When intermetallic Ag₅Zn₂ in I4/mmm, No. 139 is calculated with DFT (PBEsol), the N(E) within ~0.2 eV of EF is 0.264 states/eV per atom.
We ran v2-sregTM on intermetallic Ta₆InSn in Pm3̄, No. 200 and found that its N(E) within ~0.2 eV of EF is 1.346 states/eV per atom.
When the molybdenum vanadium silicide Mo₂VSi₂ in P4/mbm, No. 127 (on the lattice of Ti2VSi2) is calculated with SCAN+rVV10, the N(E) within ~0.2 eV of EF is 0.758 states/eV per atom.
We ran DFT (PBEsol) on the potassium molybdenum osmium oxide KMoOsO₆ in P312, No. 149 and found that its N(E) within ~0.2 eV of EF is 0.515 states/eV per atom and its spin polarization near EF is 11.47 %.
When intermetallic Nb₆AgPd₃ in Amm2, No. 38 is calculated with DFT (PBEsol), the N(E) within ~0.2 eV of EF is 0.774 states/eV per atom, the G_VRH is 62.66 GPa, the VRH Young's modulus is 169.3 GPa, the Hill-averaged Poisson ratio is 0.351, the aggregate compressional wave velocity VP is 5.261 km/s and the transverse elastic wave velocity in the polycrystal is 2.520 km/s.
We ran r2SCAN meta-GGA on the titanium antimonide Ti₇Sb in I4/mmm, No. 139 and found that its N(E) within ~0.2 eV of EF is 1.136 states/eV per atom.
We ran vdW-DF-C09 on intermetallic Ti₆CdSn in Pmm2, No. 25 and found that its N(E) within ~0.2 eV of EF is 0.970 states/eV per atom.
When Ti4O5 in I4/m (+3% uniaxial strain along [001]) is calculated with MN12-L, the N(E) within ~0.2 eV of EF is 0.370 states/eV per atom.
We ran BEEF-vdW on theta-Al₂Cu in I4/mcm, No. 140 (-2.4% biaxial strain in the (100) plane) and found that its N(E) within ~0.2 eV of EF is 0.327 states/eV per atom.
We ran HSE06 hybrid DFT on B4 Ga1 N1 P4 in R3m, No. 160 and found that its N(E) within ~0.2 eV of EF is 0.092 states/eV per atom.
We ran MVS on intermetallic CuInSn in F4̄3m, No. 216 and found that its N(E) within ~0.2 eV of EF is 0.324 states/eV per atom and its mean Fermi speed is 11.62 10⁵ m/s.
When A15 Mo₃Ge (at 6 GPa) is calculated with LAK (remark: doubtful), the N(E) within ~0.2 eV of EF is 0.470 states/eV per atom.
We ran HSE06 hybrid DFT on intermetallic Hf₂NbAl in Cmcm, No. 63 and found that its N(E) within ~0.2 eV of EF is 0.551 states/eV per atom.
We ran r2SCAN+D3(BJ) on the potassium lanthanum antimonide KLaSb in Imm2, No. 44 (at 6 GPa) (remark: doubtful: the average over energy may be far from the value at the Fermi level itself, and can even change the other way) and found that its N(E) within ~0.2 eV of EF is 0.496 states/eV per atom.
We ran DFT-LDA on the tantalum sulfide TaS₂ in R3̄m, No. 166 (+2% uniaxial strain along [0001]) and found that its N(E) within ~0.2 eV of EF is 0.536 states/eV per atom.
When intermetallic ZrTi₂Ta₆ in C2/m, No. 12 is calculated with HSE06 hybrid DFT, the N(E) within ~0.2 eV of EF is 1.133 states/eV per atom.
We ran r2SCAN+SOC on the lanthanum aluminum silicide La₂AlSi₂ in Immm, No. 71 (on the lattice of Sc2AlSi2) and found that its N(E) within ~0.2 eV of EF is 0.477 states/eV per atom.
When intermetallic AgTi₄ in R3̄m, No. 166 is calculated with DFT (PBEsol), the N(E) within ~0.2 eV of EF is 1.333 states/eV per atom, the G_VRH is 30.02 GPa, the VRH Young's modulus is 82.86 GPa, the elastic stiffness coefficient c11 is 175.4 GPa, the elastic stiffness coefficient c12 is 95.51 GPa and the elastic stiffness coefficient c13 is 69.98 GPa.
We ran BEEF-vdW on VO₂(R) and found that its N(E) within ~0.2 eV of EF is 0.538 states/eV per atom, its spin polarization near EF is 99.51 % and its maximum spin magnetic moment on a single atom is 1.074 Bohr magnetons.
We ran BEEF-vdW on the lanthanum manganese zinc germanide La₂Mn₃ZnGe₄ in P4̄m2, No. 115 and found that its N(E) within ~0.2 eV of EF is 0.639 states/eV per atom, its spin polarization near EF is -40.36 % and its maximum spin magnetic moment on a single atom is 3.238 Bohr magnetons.
When intermetallic MnFe₂Al₃ in Cmmm, No. 65 (at 6 GPa) is calculated with DFT-LDA, the N(E) within ~0.2 eV of EF is 1.015 states/eV per atom, the spin polarization near EF is -55.58 % and the maximum spin magnetic moment on a single atom is 1.931 Bohr magnetons.
When TaTi3P4 in C2 is calculated with BEEF-vdW, the N(E) within ~0.2 eV of EF is 0.969 states/eV per atom.
When intermetallic Ag₄SnBi in F4̄3m, No. 216 is calculated with HSE06 hybrid DFT, the N(E) within ~0.2 eV of EF is 0.337 states/eV per atom.
We ran r2SCAN meta-GGA on rock-salt InP in Fm3̄m, No. 225 (-1.5% biaxial strain in the (001) plane, other dimensions held) and found that its N(E) within ~0.2 eV of EF is 0.486 states/eV per atom, its mean Fermi speed is 7.078 10⁵ m/s, its E(ε) − E(0) is 6.475 meV atom⁻¹ and its mean biaxial stress (tension positive) is -3.477 GPa.
When intermetallic La₅Ag₄Cd in P4/mmm, No. 123 is calculated with AM05, the N(E) within ~0.2 eV of EF is 1.165 states/eV per atom.
We ran HISS on intermetallic Sr₂InBi₅ in Cmmm, No. 65 (+2.25% shear strain between [100] and [010]) (remark: doubtful: it relaxed to a cell whose proportions differ from the given one's by over 8%) and found that its N(E) within ~0.2 eV of EF is 0.401 states/eV per atom, its E(ε) − E(0) is 1.558 meV atom⁻¹ and its shearing stress is 0.720 GPa.
When CaNi2GeSi in P4/nmm (on the lattice of CaPt2GeSi) is calculated with MS1, the N(E) within ~0.2 eV of EF is 0.576 states/eV per atom.
We ran PBEsol+SOC on the scandium hafnium phosphide ScHfP₂ in R3̄m, No. 166 and found that its N(E) within ~0.2 eV of EF is 0.354 states/eV per atom and its mean Fermi speed is 6.686 10⁵ m/s.
When intermetallic Mn₂Ni₄PtPd in Pmmm, No. 47 is calculated with DFT (PBEsol), the N(E) within ~0.2 eV of EF is 1.028 states/eV per atom, the spin polarization near EF is 13.84 % and the maximum spin magnetic moment on a single atom is 3.341 Bohr magnetons.
When the lanthanum iron silicide LaFeSi in P4/nmm, No. 129 (+3% biaxial strain in the (100) plane, other dimensions held) is calculated with DFT (PBEsol), the N(E) within ~0.2 eV of EF is 0.928 states/eV per atom, the E(ε) − E(0) is 15.84 meV atom⁻¹ and the mean biaxial stress (tension positive) is 4.052 GPa.
We ran DFT-LDA on the titanium tin selenide Ti₂SnSe₆ in C2/m, No. 12 and found that its N(E) within ~0.2 eV of EF is 0.266 states/eV per atom.
We ran HSE06 hybrid DFT on PtSn4 in Ccce and found that its N(E) within ~0.2 eV of EF is 0.241 states/eV per atom.